Computed values

In4As3N [Pm-3m] by rev-vdW-DF2 (remark: doubtful: the cell and its end members may not have kept one structure) => excess enthalpy over a mechanical mixture of Fm-3m InN and Fm-3m InAs 267.6 meV/atom
In2AsN [P4/mmm] by RPA@r2SCAN (remark: doubtful: the cell and its end members may not have kept one structure) => excess enthalpy over a mechanical mixture of Fm-3m InN and Fm-3m InAs 478.3 meV/atom